* CdGaAlSTe3 (No. 1): r2SCAN meta-GGA E_form -0.6 eV/atom
* Ta2MoSi (No. 131): DFT-LDA (remark: doubtful: it includes the strain energy of another functional's geometry) E_form -0.4 eV/atom
* FeBiTe (P21/c): HSE06 hybrid DFT E_form 0.3 eV/atom
* MgCd2Zn3Se6 (No. 8): MACE-MPA-0+D3(BJ) (machine-learned potential) E_form -0.7 eV/atom
* CuSiAsTe (No. 160): r2SCAN meta-GGA E_form 0.0 eV/atom
* ScAlPAs (P3m1): GGA-PBEsol E_form -0.6 eV/atom
* AgBSe2 (No. 9): r2SCAN+D3(BJ) (remark: doubtful: it includes the strain energy of another functional's geometry) E_form -0.1 eV/atom
* Ga3Al3P2As4 (P3m1): PET-MAD-S 1.6 (machine-learned potential) E_form -0.5 eV/atom
* Ga2Al3P2Bi3 (No. 160): r2SCAN+SOC (remark: doubtful: it includes the strain energy of another functional's geometry) E_form -0.1 eV/atom
* Zr6Al2GaC3 (No. 12): PET-OMAD-S (machine-learned potential) E_form -0.7 eV/atom
* MgTlBi (No. 216): WC E_form -0.1 eV/atom
* InAl2PAs2 (No. 8): GGA-PBEsol E_form -0.4 eV/atom
* RuCuAl6 (No. 225): HSE06 hybrid DFT E_form -0.2 eV/atom
* YZnP (P-6m2): HSE06 hybrid DFT E_form -0.9 eV/atom
* WRuNi2 (P4/mmm): PET-OMat-S (machine-learned potential) E_form 0.0 eV/atom
* Pd6In3Mg2Ga (No. 65): GGA-PBEsol E_form -0.6 eV/atom
* MgLu2N (No. 194): HSE06 hybrid DFT (remark: doubtful: it includes the strain energy of another functional's geometry) E_form -0.9 eV/atom
* Zn3InGaS6 (No. 160): GGA-PBEsol (remark: doubtful: the cells may differ in a second way, such as a distortion that only some of them made, so their differences needn't come from the stated change) E_form -0.7 eV/atom
* BaSrNi2Si2 (No. 99): HSE06 hybrid DFT E_form -0.5 eV/atom
* CoRu3 (C2/m): GGA-PBEsol E_form 0.2 eV/atom
* KHg2GaTe4 (No. 121): r2SCAN meta-GGA E_form -0.4 eV/atom
* WV3N4 (No. 25): mBEEF (remark: doubtful: it includes the strain energy of another functional's geometry) E_form -1.0 eV/atom
* TaTiGe2Si2 (No. 38): DFT-LDA E_form -0.4 eV/atom
* TiAlC2 (No. 187): HSE06 hybrid DFT E_form 0.0 eV/atom
* Ti5NbC3 (P31m): GGA-PBEsol E_form -0.6 eV/atom
* AuAl (No. 194): RPA@r2SCAN E_form -0.3 eV/atom [experiment: AuAl (phase not stated): formation enthalpy -18.5 kcal/mol (298 K)]
* RbCs2P (Fm-3m): GGA-PBEsol E_form -0.1 eV/atom
* BaMgAuAg (No. 160): r2SCAN meta-GGA E_form -0.5 eV/atom
* MgHg3S4 (No. 156): vdW-DF-cx E_form -0.8 eV/atom
* CdSnAsSb (No. 24): r2SCAN meta-GGA E_form -0.1 eV/atom
* SrZn3Ga (No. 107): r2SCAN+D3(BJ) E_form -0.3 eV/atom
* Pt4Al3Ge (No. 6): PET-OMAD-S (machine-learned potential) E_form -0.8 eV/atom